Formula & Symmetry & Method & Result \\
\hline
AcHTe & P$\bar{6}$m2 & r2SCAN+rVV10 & energy separation ΔE to the next valence band 0.00 eV \\
Ti$_4$Pd$_5$Ag & P4/mmm & r2SCAN & V/N 15.6 Å3/atom \\
HfPt$_9$In$_2$ & P4/mmm & r2SCAN & mean Bader charge on hafnium atoms 2.01 e; mean Bader charge on platinum atoms -0.47 e; mean Bader charge on indium atoms 1.12 e \\
Ba5Ti4TaO15 & Cmmm & r2SCAN+U & ⟨V$_{Bader}$⟩(Ba) 20.5 Å3; ⟨V$_{Bader}$⟩(Ti) 7.2 Å3; ⟨V$_{Bader}$⟩(Ta) 8.8 Å3; ⟨V$_{Bader}$⟩(O) 12.4 Å3 \\